Calculated properties

clean (111) surface of aluminum, O atom (bonded to 2 H, and to Al of the surface) of intact adsorbed H2O, adsorbate coverage of 0.91 per nm²
functional: r2SCAN ΔSCF on r2SCAN+rVV10 geometries
remark: not checked against measurements
ΔBE(O 1s) vs. O bonded to 2 H in gas-phase H2O, after adding the work function Φ of the adsorbate-free surface: -1.54 eV
initial-state contribution to ΔCEBE(O 1s) w.r.t. O bonded to 2 H in an isolated H2O molecule, with the work function φ of the adsorbate-free slab added: 2.58 eV
relaxation contribution to the O 1s chemical shift relative to O bonded to 2 H in the free H2O molecule, after addition of the adsorbate-free substrate's work function: -4.12 eV

metal-insulator-metal stack of monoclinic (010) HfO2 with (001) TiN electrodes, O atom (bonded to 2 Hf at 1.96 to 2.00 Å and 1 Ti at 2.05 Å; 2.9 Å from the defect's centre; 2.0 Å into the monoclinic HfO2(010) from the electrode's outer plane) at O on N's site (in the electrode's outer plane) in a stack
functional: r2SCAN ΔSCF
remark: atoms' shifts narrowly missed their lab check; one small model of the interface; the stack has a lower, rebuilt form
O 1s core-level shift relative to the same atom in the defect-free structure: 0.08 eV

Al2O3/Si(001), O atom (bonded to 1 Si at 1.68 Å and 2 Al at 1.91 to 1.99 Å; 1.8 Å from the defect's centre; 1.2 Å into the amorphous Al2O3 from the interface) at an O vacancy (charge 0; 0.2 Å into the amorphous Al2O3 from the interface) in a stack
functional: PBEsol ΔSCF on HSE06 geometries
remark: atoms' shifts narrowly missed their lab check; one small model of the interface; includes a wider rearrangement of the stack
ΔEB(O 1s) referenced to the average line position inside the a-Al2O3 layer without the defect: -0.28 eV
initial-state component of the O 1s binding-energy shift, referenced to the average peak position inside the pristine a-Al2O3: 0.57 eV
final-state contribution to the O 1s core-level shift relative to the mean line inside defect-free amorphous Al2O3: -0.85 eV

SiO2 on (001)-oriented Si0.75Ge0.25 strained to match the silicon lattice, O atom (bonded to 2 Si at 1.61 to 1.67 Å with an angle of 137°; 2.8 Å from the defect's centre; 0.7 Å into the amorphous SiO2 from the interface) at interstitial H (charge -1; 3.3 Å into the amorphous SiO2 from the interface) in a stack
functional: PBEsol ΔSCF on HSE06 geometries
remark: atoms' shifts narrowly missed their lab check; one small model of the interface; the alloy is an ordered stand-in; a bond of the stack has broken
O 1s core-level shift relative to the same atom in the defect-free structure: -0.41 eV
contribution of initial-state effects to the oxygen 1s XPS shift compared with the same atom without the defect: -0.40 eV
screening part of the defect-induced O 1s core-level shift (same atom, with vs. without the defect): -0.01 eV

wurtzite ZnO (P63mc), Ag on Zn's site next to S on O's site, charge +3, atom: O with 1 S at 1.62 Å and 1 Zn at 2.14 Å, 1.6 Å from the defect
functional: r2SCAN ΔSCF
remark: such values missed their lab check; less sure, as charge may have moved towards the hole
O 1s core-level shift relative to the perfect crystal: 3.00 eV
screening contribution to the O 1s binding-energy shift with respect to the pristine crystal: -0.07 eV

W(001)/orthorhombic Hf0.5Zr0.5O2/W(001) stack with 6.0 extra O atoms per nm², O atom (bonded to 2 Zr at 2.00 to 2.20 Å and 1 W at 2.23 Å; 2.0 Å into the orthorhombic Hf0.5Zr0.5O2 from the electrode's outer plane that the polarization points towards) in a stack
functional: LAK ΔSCF on r2SCAN geometries
remark: atoms' shifts narrowly missed their lab check; one small model of the interface; the stack has a lower, rebuilt form; the shift's zero is unsure by a few tenths of an eV
O 1s core-level shift relative to the mean binding energy in orthorhombic Hf0.5Zr0.5O2 3 to 5.5 Å from the metal: -0.50 eV

B1 MgO, Ge substitutional on Mg, charge 0, atom: O with 5 Mg at 2.02 to 2.13 Å and 1 Ge at 2.23 Å, 2.2 Å from the defect
functional: PBEsol ΔSCF on r2SCAN geometries
remark: such values missed their lab check
O 1s core-level shift relative to the perfect crystal: -0.32 eV

amorphous HfO2 film on amorphous InGaZnO4, O atom (bonded to 1 H at 0.97 Å and 2 In at 2.11 to 2.14 Å; bonded to the added H; 5.0 Å into the amorphous InGaZnO4 from the interface) at interstitial H (charge +1; 5.8 Å into the amorphous InGaZnO4 from the interface) in a stack
functional: PBEsol ΔSCF on HSE06 geometries
remark: atoms' shifts narrowly missed their lab check; one small model of the interface; includes a wider rearrangement of the stack
ΔEB(O 1s) referenced to the average line position inside the a-InGaZnO4 layer without the defect: 0.97 eV
initial-state component of the O 1s binding-energy shift, referenced to the average peak position inside the pristine a-InGaZnO4: 0.30 eV
final-state contribution to the O 1s core-level shift relative to the mean line inside defect-free amorphous InGaZnO4: 0.67 eV

amorphous SiO2 with a monoclinic HfO2(001) overlayer, O atom (bonded to 1 Si at 1.71 Å and 2 Hf at 2.10 to 2.12 Å; 2.1 Å from the defect's centre; 0.5 Å into the monoclinic HfO2 from the interface) at an O vacancy (charge +2; 2.6 Å into the monoclinic HfO2 from the interface) in a stack
functional: r2SCAN ΔSCF on HSE06 geometries
remark: atoms' shifts narrowly missed their lab check; one small model of the interface
ΔEB(O 1s) relative to the average inside defect-free monoclinic HfO2: 1.81 eV

bare, unpassivated (100) TiN, O atom (bonded to C; 5.3 Å above the adsorbate-free surface's top heavy atom) of intact adsorbed Mo(CO)6, adsorbate coverage of 0.86 per nm²
functional: PBEsol ΔSCF on r2SCAN+rVV10 geometries
remark: not checked against measurements; a charge-transfer final state, so the main line may lie higher
core-level shift (CLS) of O 1s, after addition of the surface's pre-adsorption work function, with respect to O bound to C in the free hexacarbonylmolybdenum(0) molecule: -3.30 eV

In-Zn-O in the amorphous phase (In:Zn at. ratio 2:1), O atom (neighbours In at 2.12 Å (which has 5 O), In at 2.15 Å (6 O), In at 2.39 Å (6 O), In at 2.40 Å (6 O)), defect-free quenched configuration #2
functional: LAK ΔSCF on r2SCAN geometries
remark: not checked against measurements; a learned potential made the glass
O 1s core-level shift (CLS) from the mean O binding energy in the pristine film: 0.39 eV

Si(100)-(2×1) with every dimer capped by one OH and one H, the OH groups aligned on one side of the row, O atom (in C5H2F6O2; bonded to H and C; accepting an H bond from O, donating an H bond to O) of reacted hexafluoroacetylacetone (enol) (inserted into a surface Si-Si bond), adsorbate coverage of 0.85 per nm²
functional: r2SCAN ΔSCF on r2SCAN+rVV10 geometries
remark: not checked against measurements; other products may be lower
core-level O 1s binding-energy shift (relative to O bonded to H and C in gaseous Hhfac): -2.16 eV
initial-state part of the O 1s shift (relative to O bonded to H and C in gaseous Hhfac): -0.85 eV
final-state (screening) part of the O 1s shift (relative to O bonded to H and C in gaseous Hhfac): -1.31 eV

low-density a-InGaZnO4 (ρ = 4.75 g/cm³), O atom (neighbours Zn at 1.94 Å (which has 4 O), Zn at 1.95 Å (4 O), In at 2.03 Å (5 O); 2.83 Å from the defect) at an O vacancy holding one H (charge -1; as H on metal; the missing O was bonded to 1 In, 1 Ga and 1 Zn; nearest metals Zn at 1.6 Å, Ga at 2.0 Å, In at 2.5 Å, Ga at 3.2 Å and Zn at 3.7 Å)
functional: LAK ΔSCF on r2SCAN geometries
remark: not checked against measurements; a learned potential made the glass; metals trap two of the electrons, and in HSE06 such forms are almost never as stable as charge +1; without the cell's charged background, about 0.2 eV higher per unit of positive charge
O 1s core-level shift (CLS) from the mean O binding energy in the pristine film: -0.95 eV

bare Cu(111), O atom (in MoO2; bonded to Mo) of the adsorbed product of the step MoO2Cl* → MoO2* + Cl* (earlier: MoO2Cl2 dissociates at its bond to Cl), coverage 1.14 per nm²
functional: RPBE ΔSCF on r2SCAN+rVV10 geometries
remark: not checked against measurements; the product may have lower forms
O 1s binding energy plus the adsorbate-free surface's work function minus the 1s binding energy of O bonded to Mo in gaseous MoO2Cl2: -4.39 eV

amorphous In-Ga-Zn-O (In:Ga:Zn = 2:1:1), O atom (neighbours Ga at 1.82 Å (which has 4 O), Zn at 1.94 Å (3 O), Zn at 1.95 Å (5 O); 2.73 Å from the defect) at interstitial H (charge -1; as H on metal; nearest metals Zn at 1.6 Å, Ga at 1.8 Å, In at 3.0 Å, In at 3.2 Å and Zn at 3.3 Å)
functional: HSE06 ΔSCF on r2SCAN geometries
remark: not checked against measurements; a learned potential made the glass; usually not the lowest form at this charge; without the cell's charged background, about 0.2 eV higher per unit of positive charge
O 1s core-level shift (CLS) from the mean O binding energy in the pristine film: -0.58 eV

HfO2/Ge(001), O atom (bonded to 1 Ge at 1.73 Å and 2 Hf at 2.11 to 2.37 Å; 1.1 Å into the amorphous HfO2 from the interface) in a stack
functional: r2SCAN ΔSCF on HSE06 geometries
remark: atoms' shifts narrowly missed their lab check; one small model of the interface
O 1s BE shift (reference: mean peak position inside the amorphous HfO2 film): 0.11 eV

amorphous HfO2 film on amorphous In2O3, O atom (bonded to 4 Hf at 2.15 to 2.24 Å; 5.1 Å into the amorphous HfO2 from the interface) in a stack
functional: HSE06 ΔSCF
remark: atoms' shifts narrowly missed their lab check; one small model of the interface; includes this model's interface dipole
O 1s BE shift (reference: mean peak position inside the amorphous In2O3 film): 0.19 eV

monoclinic Ga2O3, H in an interstitial position complexed with a Mg substitutional on Ga, charge 0, on the Ga site with 6 O at 1.94 to 2.07 Å, atom: O with 1 H at 0.98 Å, 2 Ga at 1.91 to 2.09 Å and 1 Mg at 2.19 Å, 1.0 Å from the defect
functional: PBEsol ΔSCF on r2SCAN geometries
remark: such values missed their lab check
ΔEB(O 1s) relative to the same site in the perfect lattice: 1.86 eV
O 1s XPS chemical shift vs. the mean of all oxygen sites in the defect-free crystal: 1.64 eV

amorphous In-Ga-Zn-O (In:Ga:Zn = 5:1:6), O atom (of a hydroxyl; neighbours Zn at 1.96 Å (which has 4 O), Zn at 2.03 Å (5 O), In at 2.25 Å (5 O); H at 1.040 Å; 1.04 Å from the defect) at an O vacancy holding two H (charge +2; as one H on metal and a hydroxyl; the missing O was bonded to 1 In and 3 Zn; nearest metals Zn at 1.8 Å, In at 2.0 Å, Zn at 2.4 Å, Zn at 2.4 Å and In at 3.6 Å)
functional: r2SCAN ΔSCF
remark: a learned potential made the glass; includes a lasting rearrangement of the glass; without the cell's charged background, about 0.2 eV higher per unit of positive charge
O 1s core-level shift (CLS) from the mean O binding energy in the pristine film: 0.91 eV

amorphous In-Ga-Zn-O (In:Ga:Zn = 1:1:4), O atom (neighbours Zn at 1.83 Å (which has 3 O), Zn at 1.92 Å (4 O), In at 2.12 Å (6 O), Zn at 2.50 Å (5 O); 3.26 Å from the defect) at an O vacancy holding one H (charge +1; as H on metal; the missing O was bonded to 1 In and 2 Zn; nearest metals Zn at 1.8 Å, In at 2.0 Å, Zn at 3.0 Å, Zn at 3.1 Å and Ga at 3.1 Å)
functional: r2SCAN ΔSCF
remark: not checked against measurements; a learned potential made the glass; without the cell's charged background, about 0.2 eV higher per unit of positive charge
O 1s core-level shift (CLS) from the mean O binding energy in the pristine film: 0.13 eV

bare RuAl(110), O atom (bonded to H, and to Al and 2 Ru of the surface) of intact adsorbed OH, coverage 1.00 per nm²
functional: PBEsol ΔSCF on r2SCAN+rVV10 geometries
remark: not checked against measurements
ΔBE(O 1s) vs. O bonded to 2 H in gas-phase H2O, after adding the work function Φ of the adsorbate-free surface: -2.82 eV

bare m-HfO2(-111) surface, O atom (bonded to H and C, and to Hf of the surface; donating an H bond to O) of intact adsorbed iPrOH, adsorbate coverage of 0.76 per nm²
functional: r2SCAN ΔSCF on r2SCAN+rVV10 geometries
remark: not checked against measurements
core-level O 1s binding-energy shift (relative to O bonded to H and C in gaseous iPrOH): -0.80 eV
initial-state part of the O 1s shift (relative to O bonded to H and C in gaseous iPrOH): 1.31 eV
final-state (screening) part of the O 1s shift (relative to O bonded to H and C in gaseous iPrOH): -2.11 eV

amorphous In-Ga-Zn oxide (In:Ga:Zn = 4:1:1), O atom (neighbours In at 2.09 Å (which has 4 O), Zn at 2.22 Å (5 O), In at 2.22 Å (5 O), In at 2.28 Å (6 O)), defect-free, quenched sample 4
functional: r2SCAN ΔSCF
remark: not checked against measurements; a learned potential made the glass
O 1s core-level shift (CLS) from the mean O binding energy in the pristine film: 0.40 eV

Si(001)–SiO2 interface model 2, O atom (bonded to 2 Si at 1.66 to 1.69 Å with an angle of 137°; 1.7 Å from the defect's centre; 1.3 Å into the Si from the interface) at a Si dangling bond (backed by two O and one Si) (charge +1; at the interface) in a stack
functional: PBEsol ΔSCF on HSE06 geometries
remark: atoms' shifts narrowly missed their lab check; one small model of the interface; the defect has rebonded away from its first site
O 1s core-level shift relative to the same atom in the defect-free structure: 0.51 eV
contribution of initial-state effects to the oxygen 1s XPS shift compared with the same atom without the defect: 0.35 eV
screening part of the defect-induced O 1s core-level shift (same atom, with vs. without the defect): 0.16 eV

amorphous SiO2 with 4.1 OH per nm², O atom (in a molecule with no bond to the surface; bonded to C and Si; one of 2 alike) of intact adsorbed (3-aminopropyl)triethoxysilane, coverage 0.69 per nm²
functional: r2SCAN ΔSCF on r2SCAN+rVV10 geometries
remark: not checked against measurements; one small patch, and a learned potential made the glass; the surface is metastable, as it has a lower form
core-level O 1s binding-energy shift (relative to O bonded to C and Si in gaseous APTES): 0.47 eV
initial-state part of the O 1s shift (relative to O bonded to C and Si in gaseous APTES): 1.19 eV
final-state (screening) part of the O 1s shift (relative to O bonded to C and Si in gaseous APTES): -0.72 eV

Ru(0001) slab with an ordered (2×2) overlayer of O adatoms in threefold hcp positions (¼ monolayer), O atom (bonded to 2 H, and to Ru of the surface) of intact adsorbed H2O, adsorbate coverage of 0.99 per nm²
functional: PBEsol ΔSCF on r2SCAN+rVV10 geometries
remark: not checked against measurements
ΔBE(O 1s) vs. O bonded to 2 H in gas-phase H2O, after adding the work function Φ of the adsorbate-free surface: -1.06 eV

amorphous In-Ga-Zn oxide (In:Ga:Zn = 1:1:2), O atom (neighbours Ga at 1.89 Å (which has 5 O), Zn at 1.97 Å (4 O), Zn at 2.08 Å (5 O), In at 2.18 Å (5 O)), defect-free, quenched sample 4
functional: HSE06 ΔSCF on r2SCAN geometries
remark: not checked against measurements; a learned potential made the glass
O 1s core-level shift (CLS) from the mean O binding energy in the pristine film: -0.61 eV

Ru(0001)/a-SiO2/Ru(0001) (+1.1 O/nm²), O atom (bonded to 1 Si at 1.58 Å and 1 Ru at 2.00 Å with an angle of 119°; 2.0 Å into the amorphous SiO2 from the electrode's outer plane) in a stack
functional: PBEsol ΔSCF on r2SCAN geometries
remark: atoms' shifts narrowly missed their lab check; one small model of the interface; the shift's zero is unsure by a few tenths of an eV
oxygen 1s binding energy minus its average over the amorphous SiO2 region 3 to 5.5 Å away from the metal: -1.98 eV
initial-state component of the O 1s BE shift (vs. mean BE 3–5.5 Å from the metal in a-SiO2): -0.33 eV
electronic relaxation contribution to the O 1s BE shift vs. the average over oxygen atoms 3 to 5.5 Å from the metal in amorphous SiO2: -1.65 eV

amorphous In-Ga-Zn oxide (In:Ga:Zn = 1:2:1), O atom (of a hydroxyl; neighbours In at 2.06 Å (which has 6 O), In at 2.17 Å (6 O); H at 0.985 Å; 0.98 Å from the defect) at interstitial H (charge -1; as a hydroxyl; nearest metals In at 2.5 Å, In at 2.6 Å, In at 2.6 Å, Ga at 2.9 Å and In at 3.0 Å)
functional: r2SCAN ΔSCF
remark: a learned potential made the glass; it may ionize in a larger cell; metals trap two of the electrons, and in HSE06 such forms are almost never as stable as charge +1; includes a lasting rearrangement of the glass; without the cell's charged background, about 0.2 eV higher per unit of positive charge
O 1s core-level shift (CLS) from the mean O binding energy in the pristine film: 0.57 eV

amorphous In-Ga oxide (In:Ga = 1:1), O atom (neighbours Ga at 2.01 Å (which has 5 O), In at 2.19 Å (5 O), In at 2.21 Å (6 O), Ga at 2.31 Å (4 O); 2.3 Å from the defect) at an O vacancy holding one H (charge +1; as H on metal; the missing O was bonded to 3 In and 1 Ga; nearest metals Ga at 1.8 Å, In at 2.3 Å, In at 2.4 Å, Ga at 3.2 Å and In at 3.3 Å)
functional: r2SCAN ΔSCF
remark: not checked against measurements; a learned potential made the glass; without the cell's charged background, about 0.2 eV higher per unit of positive charge
O 1s core-level shift (CLS) from the mean O binding energy in the pristine film: -0.13 eV

amorphous In-Ga-Zn oxide (In:Ga:Zn = 2:1:3), O atom (of those within 4 Å) whose 1s level changes most at an O vacancy holding one H (charge +1)
functional: HSE06 ΔSCF on r2SCAN geometries
remark: not checked against measurements; a learned potential made the glass; without the cell's charged background, about 0.2 eV higher per unit of positive charge
O 1s XPS binding-energy shift from the element's mean in the defect-free film (6-site average): -0.01 eV
ΔBE(O 1s) relative to the O mean in the defect-free film (min of 6 sites): -0.54 eV
highest O 1s core-level shift among 6 sites, relative to the mean O 1s binding energy of the defect-free film: 0.77 eV

amorphous In-Ga-Zn-O (In:Ga:Zn = 3:1:2), O atom (neighbours Ga at 1.85 Å (which has 4 O), Zn at 2.04 Å (4 O), In at 2.19 Å (6 O)), defect-free quenched configuration #1
functional: HSE06 ΔSCF on r2SCAN geometries
remark: not checked against measurements; a learned potential made the glass
O 1s core-level shift (CLS) from the mean O binding energy in the pristine film: -0.20 eV